{"compound": "La8AgAuAl2", "space_group": "I4/mmm", "system": "+4.5% shear strain between [100] and [001]", "method": "r²SCAN", "remark": "without LO-TO splitting", "maximum zone-center phonon frequency (no LO-TO splitting) [cm^-1]": 221}
{"compound": "Co2FeAl", "space_group": "Fm-3m", "system": "-1% biaxial strain in the (001) plane", "method": "HSE06", "calculated band gap [eV]": 0.00}
{"compound": "bcc K", "method": "r²SCAN", "electronic density of states near the Fermi level (within about 0.2 eV) [states/eV per atom]": 0.708, "average Fermi velocity [10⁵ m/s]": 8.887, "ħω_p (directional average) [eV]": 4.242, "mean ρ_0 × λ over crystal directions [10⁻¹⁶ Ω m²]": 22.92, "measured": "plasma energy 3.72 eV (bcc, optical)"}
{"compound": "Mn", "space_group": "R-3m, #166", "system": "-1% biaxial strain in the (0001) plane", "method": "MEAM (force field)", "lowest optical phonon frequency at Γ (imaginary shown as negative) [cm^-1]": 80.88}